Simulation summary

GFN1-xTB (tight binding) gives Nb3Se8Zr in R-3m, no. 166 ((0001)-plane biaxial strain: -1.2%) (remark: doubtful: it relaxed to a cell whose proportions differ from the given one's by over 8%) a DOS within ~0.4 eV of EF of 1.033 states/eV per atom, a strain energy of 0.681 meV per atom and a mean in-plane stress σ∥ (positive = tensile) of -0.766 GPa.

r²SCAN gives AgAu3Pd4V4 in C2, no. 5 ((001)-plane biaxial strain: -1%) a DOS within ~0.4 eV of EF of 0.841 states/eV per atom, a DOS spin polarization near EF of 41.76 % and a largest on-site spin moment of 1.700 Bohr magnetons.

rVV10 gives S6Se4Sn4V in P3m1, no. 156 a DOS within ~0.4 eV of EF of 0.280 states/eV per atom, a DOS spin polarization near EF of 61.46 % and a largest on-site spin moment of 1.382 Bohr magnetons.

HSE06 gives MoW5Ir4Ni2 in Cm (+1.2% biaxial strain in the (001) plane) a DOS within ~0.4 eV of EF of 0.565 states/eV per atom.